DFT results

| Compound | Symmetry | System | Method | Remark | Total magnetic moment per atom [μ_B/atom] | experiment |
|---|---|---|---|---|---|---|
| FeRh4ZnIn2 | P4/mmm | - | DFT (LDA) | - | 0.5 | - |
| V2Pt6B | No. 225 | - | OFR2 | - | 0.6 | - |
| NpRh2Ge2 | No. 139 | - | MGGAC | - | 0.7 | - |
| Co5Fe3 | Pmmm | - | DFT-PBEsol | - | 2.1 | - |
| CoIn | No. 221 | - | DFT-PBEsol | - | 0.2 | - |
| Fe2Rh8Zn2SnPb3 | No. 139 | - | HSE12s | doubtful: the run may have ended in a false, metastable or unconverged electronic or spin state | 0.6 | - |
| magnetite (ferrosoferric oxide) | - | uniaxial strain ∥ [110]: +2%, transverse dimensions constant | MS-PBEl | - | 0.6 | unstrained Fe3O4 (Fd-3m): saturation moment per atom = 0.586 μB (approximate) |
| La3CoAlS7 | No. 173 | magnetic ordering: ferromagnetic | DFT-r2SCAN | - | 0.2 | - |